1. D011 NiAl3, Hg atom occupying an Al lattice site (3-fold site), 1 out of 24: r2SCAN substitution energy E_sub 1.31 eV
2. Tb2BiO2 in I4/mmm, (100) slab, film 5.8 angstroms in thickness: PBEsol magnetization M 2.42 μB per atom